Computed values

α-cristobalite SiO2(101) surface with 4.9 single silanol groups per nm², band of the symmetric Si-C stretch of CH3 bonded to Si (mixed with the symmetric Si-O stretch of O bonded to two Si; one mode per cell) at the reacting site before the step O-SiMe3* + SiH(NMe2)3 → O-SiH(NMe2)2* + SiMe3(NMe2) (earlier: SiMe3(NMe2) binds at O-H and loses NMe2 as HNMe2), 1.6 nm² surface cell
functional: DFT-PBEsol
remark: not checked against measurements; less sure, as it couples to atoms that were held; rough, from few k-points
in-plane IR intensity per cell (x + y): 1.1 km/mol